Simulation summary

Q: What does HSE03 give for dicobalt nitride (Co₂N) in No. 60?
A: The calculated band gap is 0.00 eV.

Q: What does PBEsol give for Rb3AgH4 in Imm2?
A: The formation energy is -0.12 eV/atom.

Task: estimate the WC result for Al₅Ga₃N₇P in No. 156 (+2.25% shear, axes [11̄00] and [0001]).
Answer: density of states within about 0.4 eV of the Fermi level 0.062 states/eV per atom

Q: What does OFR2 give for HfSe₆TaZr in No. 156 (+1% equibiaxial strain in (0001), other strain components zero)?
A: The density of states within about 0.2 eV of the Fermi level is 0.327 states/eV per atom.